Simulation summary

formula & space group & system & method & remark & result \\
\hline
La-Sn-Bi compound La$_6$SnBi & P4/mmm & (100) surface plane, terminated by 4 La, with La$_2$SnBi beneath and, on the other side, La$_2$SnBi-terminated, with 4 La beneath & r²SCAN & - & γ$_{avg}$ 0.77 J m⁻²; directionally averaged mean tensile surface stress f 1.5 N/m \\
anatase O$_2$Ti & - & complex formed by a F-for-O substitution and an Y-for-Ti substitution & HSE06 & - & ε(+1/0) − E$_v$ 0.84 eV; E$_c$ − ε(+1/0) 2.80 eV \\
magnesium cadmium selenide (Mg$_2$CdSe$_3$) & Cc & H in an interstitial position, optimal growth conditions for forming the defect & r²SCAN+rVV10 with HSE06 band edges & - & formation energy E$_f$ of the defect with charge +1 for a Fermi level at the top of the valence band 0.30 eV; formation energy E$_f$ of the defect with charge 0 for a Fermi level at the top of the valence band 2.71 eV; formation energy E$_f$ of the defect with charge -1 for a Fermi level at the top of the valence band 3.92 eV \\
calcium indium oxide (CaIn$_2$O$_4$) & Fd$\bar{3}$m & N-for-O substitution & r²SCAN with HSE06 band edges & - & ZPL for capture of a valence-band hole (initial charge state -1) 2.19 eV; structural relaxation energy after a defect of charge -1 captures a hole 0.86 eV; average vibrational quantum for hole capture by a center of charge -1 37 meV; lower bound on the Huang–Rhys factor S for hole capture in charge state -1 23.1; classical nonradiative hole-trapping barrier (defect charge -1 before capture) 0.51 eV; E$_{em}$ (radiative h⁺ capture, initial charge -1) 1.33 eV \\
La$_3$N$_{11}$Si$_6$ & P4bm & (100) surface plane, N-terminated, with Si beneath & r²SCAN & - & occupied surface-state energy relative to the VBM 0.14 eV; E$_{CBM}$ − E$_{SS}$ (lowest unoccupied surface state) 0.83 eV; mean of the two principal surface stresses (tension positive) -0.3 N/m \\
iron gold fluoride (FeAuF$_6$) & R$\bar{3}$ & (11$\bar{2}$0) surface plane, F-terminated, with F and F beneath, from the bulk band edges & HSE06 & - & E$_{vac}$ − E$_{CBM}$ 7.3 eV \\
HfNiCuIn & F-43m & (100) surface, ending in NiCu over HfIn & r²SCAN & - & electron work function 4.4 eV \\
mercury phosphide (HgP$_2$) & P4$_3$2$_1$2 & O-for-P substitution, Wyckoff position 8b at (0.02, 0.02, 0.63), most favourable chemical potential limit for the defect & r²SCAN with HSE06 band edges & - & formation energy with the Fermi level at midgap 1.97 eV \\
AsKO$_3$ & P2$_1$2$_1$2$_1$ & (001) surface plane, O-terminated, with K beneath & r²SCAN & - & occupied surface-state energy relative to the VBM 0.22 eV; mean of the two principal surface stresses (tension positive) 0.1 N/m \\
F$_3$OV & P2$_1$/c & neutral vanadium vacancy, V-rich chemical potentials & r²SCAN+rVV10 & - & unrelaxed defect formation energy 18.95 eV; net moment change 1 μB \\
barium bismuth oxide (BaBi$_2$O$_6$) & P$\bar{3}$1m & O vacancy & DD-RSH-CAM & - & ε(+2/+1) − E$_v$ 2.79 eV; E$_c$ − ε(+2/+1) 1.40 eV; ε(+1/0) − E$_v$ 3.18 eV; E$_c$ − ε(+1/0) 1.01 eV; ε(0/−1) − E$_v$ 3.39 eV; E$_c$ − ε(0/−1) 0.80 eV \\
ScMgCo4 & F-43m & (111) surface, ending in half a plane of Co over Sc & r²SCAN & - & electron work function 3.0 eV \\
titanium iridium bismuth arsenide (Ti$_2$Ir$_2$BiAs) & Pm & Ir vacancy, 1a (0.74, 0, 0.01) & r²SCAN with HSE06 band edges & - & ZPL for capture of a valence-band hole (initial charge state 0) 0.79 eV; structural relaxation energy after a defect of charge 0 captures a hole 0.14 eV; average vibrational quantum for hole capture by a center of charge 0 20 meV; lower bound on the Huang–Rhys factor S for hole capture in charge state 0 7.0; classical nonradiative hole-trapping barrier (defect charge 0 before capture) 0.78 eV; E$_{em}$ (radiative h⁺ capture, initial charge 0) 0.65 eV \\
strontium titanium vanadium oxide (SrTiVO$_5$) & C2/c & (110) surface plane, O-terminated, with SrV beneath & r²SCAN & - & perpendicular relaxation of the outermost oxygen atoms away from the slab's central plane -0.32 Å \\
Sr2MgMoO6 & I4/m & self-trapped electron & r²SCAN & - & trapping energy E$_{trap}$ 0.33 eV; energy level below the conduction band minimum 1.13 eV; lattice distortion energy 0.80 eV \\
Ca$_4$N$_4$Si & P2$_1$/c & Si interstitial & r²SCAN with HSE06 band edges & further charges may be stable & ε(+1/−1) − E$_v$ 1.82 eV; E$_c$ − ε(+1/−1) 0.64 eV \\